Computed values

At the rev-vdW-DF2 level, rhombohedral AuFeOS (space group R3m, No. 160) (-1.2% biaxial strain in the (0001) plane) shows a magnetic moment of 0.50 μB/atom.
According to PBE+D2, rhombohedral TiRuO₃ (titanium ruthenium oxide) (space group R3c, No. 161) has an electron effective mass m* of 1.40 m₀.